Calculated properties

orthorhombic LiBaSrCuO4 in Pmmm
functional: hybrid DFT (HSE06)
mean distance from Ba to its 8 nearest neighbours: 2.716 Å